Simulation summary

Compound & Symmetry & System & Theory & Remark & Result \\
\hline
α-cristobalite SiO2(101) with 4.9 single silanols per nm² & - & reaction Ga-O-H* + ZrCl4 → Ga-O-ZrCl3* + HCl (next cycle's ligand exchange; following O-H* + GaMe3 → O-GaMe2* + CH4 and then O-GaMe2* + H2O → O-GaMe(OH)* + CH4 and then O-GaMe(OH)* + H2O → O-Ga(OH)2* + CH4; the grafted Ga is bonded to one O and one OH of the surface), 1.63 nm² cell & r2SCAN+rVV10 & the starting surface has a lower form; charges from the smooth valence density & QTAIM charge on the reacting O atom at the transition state -1.24 e; QTAIM charge on the reacting H atom at the transition state 0.38 e; QTAIM charge on the reacting Zr atom at the transition state 2.49 e; QTAIM charge on the reacting Cl atom at the transition state -0.37 e \\
step Ir(C8H12)* + O* → Ir(cyclo-CCH2CH2CHCHCH2CH2CH)* + OH* on Ir(100) & - & cod: 1,5-cyclooctadiene & optB88-vdW//rev-vdW-DF2 & this method puts whole depositions too far uphill & reaction energy for separately adsorbed reactants and products -0.08 eV \\
the reaction SiH3N(CH3)2* → SiH2N(CH3)2* + H* on Si-terminated TaSi2(10-12) precovered with 7.9 CH3O per nm² & - & 1.53 nm² cell & RPBE//rev-vdW-DF2 & the layer has a lower arrangement that the search missed; the surface itself rearranges; counts from the reactant's rearranged layer; the top may be too high, as its layer is in a higher form than the reactant's; the search may have missed a lower arrangement of the layer; may include a further rebuilding of the surface & transition-state level on the energy profile, with the gas-phase reactant as zero 2.95 eV \\
bare (111)-oriented rhodium surface & - & ordered monolayer of the alkyne C12H5F17 (R-C≡CH → RCC* + ½ H2, R = 1H,1H,2H,2H-perfluorodecyl), surface density 2.68 molecules per nm², 1 in each cell & BEEF-vdW on rev-vdW-DF2 geometries & this kind of calculation missed its lab check; such changes were mostly too negative & work function shift relative to the uncoated surface -0.02 eV \\
GaN (gallium nitride) & - & Mn–Be defect pair (Mn_Ga–Be_Ga), charge +1, spin 1, about Cs symmetry, nucleus: Ga with 4 N at 1.93 to 2.01 Å, 3.2 Å from the atom with the most spin, mean of 2 alike & PBEsol on HSE06 geometries & - & ⁶⁹Ga quadrupole coupling constant 20.9 MHz; Voronoi atomic spin population ρ 0.010 electrons \\
clean α-Al2O3(0001) surface & - & reaction AlCl3* + THF(g) → AlCl3(THF)* at a top Al atom (originally bonded to 3 O), surface area of 1.37 nm² per cell & HSE06-D3(BJ)//r2SCAN+rVV10 & not checked against measurements; a state may be metastable & reaction energy of the ligand's uptake 1.32 eV \\
the reaction Al(EtCp)(CH3)2* → Al(CH3)2* + (EtCp)* on Al-terminated Ni2Al3(10-11) & - & - & harmonic transition-state theory on optB88-vdW//rev-vdW-DF2 & the same calculation in rev-vdW-DF2 missed its lab check on barriers; an adsorbate's ring lies on the surface, and has nearly left its metal & 200 °C forward rate constant, log10(k/s⁻¹) 9.4; 300 °C forward rate constant, log10(k/s⁻¹) 9.8; 400 °C forward rate constant, log10(k/s⁻¹) 10.1 \\
gas-phase reaction CoCp(CO)2 + SiF(OSiH3)3 → CoF(CO)2 + Si(OSiH3)3(cyclo[CHCHCHCHCH]) & - & second reactant: a molecular model of a fluoride; surface modeled: silica & ωB97X-D3(BJ) & - & r_Co–F (new bond in product 1) 1.80 Å; Mayer bond order (MBO) of the newly formed Co–F bond in the first product 0.74; q_Hirshfeld(Co) in product 1 0.25 e; r_Si–C (new bond in product 2) 1.87 Å; BO_Mayer(Si–C) of the new bond in product 2 0.98; net charge on the second product's reaction-site silicon from Hirshfeld population analysis 0.56 e \\
GaF3(01-12) with one added GaF3 unit & - & reaction GaBr2* + F* + HBr(g) → GaBr3* + HF(g) at the added Ga atom (originally bonded to 6 F), 2.01 nm² cell & ωB97M-V//r2SCAN+rVV10 & not checked against measurements; a state may be metastable & reaction energy of the ligand's uptake -0.17 eV \\
ZrSiO4 & I41/amd & Y on Zr's site next to Y on Zr's site, in its lowest form at each charge & HSE06 & the pair may not be bound; not checked against measurements & (-2/-1) level relative to the valence band maximum 0.76 eV; pressure derivative of the (-1/-2) level position above the valence-band maximum 1 meV/GPa; linear pressure coefficient of E_CBM − ε(-1/-2) 26 meV/GPa \\
reaction Ru(CH2CHCHCH2)(PhEt)* + O* → Ru(PhEt)* + CH2CHCHCH2O* on Ru(0001) & - & PhEt: ethylbenzene & rev-vdW-DF2 & this method puts whole depositions too far uphill; a bond is so stretched that an adsorbate may be little more than its pieces & reaction energy for separately adsorbed reactants and products 0.32 eV \\
NbB2 (niobium diboride) & P6/mmm & Sb at the Nb position (Sb_Nb) & PBEsol on r2SCAN geometries & not checked against measurements & solution energy of Sb relative to bulk Sb and bulk Nb 7.39 eV \\
Si at the Σ9 symmetric tilt grain boundary with [1-10] tilt axis and (114) habit plane in fcc Cu & - & replacing Cu at the grain-boundary plane, solute density 1/1.08 nm⁻² & r2SCAN & this method missed its lab check & energy change on moving the solute from a substitutional site in bulk Cu to the segregation site -0.12 eV \\
gaseous SiMe3(NiPr2) & - & name: (diisopropylamino)trimethylsilane & binary-encounter-Bethe (BEB) theory on G0W0 levels//ωB97X-D3(BJ) & not checked against measurements & total electron-impact ionization cross section at 50 eV 32.0 Å²; total electron-impact ionization cross section at 70 eV 33.6 Å²; total electron-impact ionization cross section at 100 eV 32.4 Å²; total electron-impact ionization cross section at 200 eV 25.2 Å²; total electron-impact ionization cross section at 500 eV 14.6 Å²; total electron-impact ionization cross section at 1000 eV 8.79 Å² \\
HfO2 in the monoclinic P21/c phase with cation-site fractions of 3.12% La and 3.12% Y and a compensating O-site vacancy fraction of 1.56% & - & fully relaxed Hf30LaYO63 supercell, one special quasi-random structure & r2SCAN+rVV10 & - & mean Z* of La 4.32 e; mean Z* of Hf 5.11 e; mean Z* of Y 3.93 e; mean Z* of O -2.57 e \\
clean 2×1-reconstructed Ge(001) surface & - & gain peak (mostly the scissor of PH2 bonded to Ge) in the infrared difference spectrum (after less before, reacting groups only, field normal to the surface, 20 cm-1 line width) of the step PH3(g) → PH2* + H* (at the two atoms of one dimer (bare Ge and bare Ge)), in-plane cell area of 2.6 nm² & r2SCAN+rVV10 & not checked against measurements; the product may have lower forms & per-cell gain in infrared absorption intensity, given as that of one equally tall line 1.7 km/mol \\